Computed values

Ga<sub>5</sub>Al<sub>3</sub>Sb<sub>4</sub>As<sub>4</sub> (space group #38), +3% uniaxial strain along [100], other dimensions held by B1WC => calculated band gap 0.71 eV
Ag<sub>2</sub>HfWO<sub>6</sub> (space group #148) by r2SCAN+D3(BJ) => static ε<sub>r</sub> 103.9
Ni2AuPb (space group P4/mmm) by SevenNet-0 (machine-learned potential) => G<sub>Hill</sub> 23.83 GPa, Young's modulus (Voigt–Reuss–Hill average) 67.15 GPa, second-order elastic constant C<sub>11</sub> 164.9 GPa, second-order elastic constant C<sub>12</sub> 94.87 GPa, second-order elastic constant C<sub>13</sub> 109.4 GPa, second-order elastic constant C<sub>33</sub> 153.0 GPa
V<sub>2</sub>Se (space group #129) by HSE06+D3(BJ) => minimum optical phonon frequency ω<sub>min</sub> at the Γ point (imaginary modes negative) -72.44 cm^-1
barium indium oxide (space group #14) by DFT-PBEsol => formation energy per atom -1.96 eV per atom
CdMg3STe3 (space group R3m) by DFT-PBEsol => formation energy per atom -0.81 eV per atom
Cd<sub>2</sub>PtAg (space group #47), on the lattice of Mg2PtAg by DFT-PBEsol => mean NN distance 2.773 angstrom, ⟨d<sub>NN</sub>⟩ (Cd site, 14-fold coordination) 2.967 angstrom
MgCdHgZnTe4 (space group Pm) by hybrid DFT (HSE06) => mean atomic volume 33.3 Å^3/atom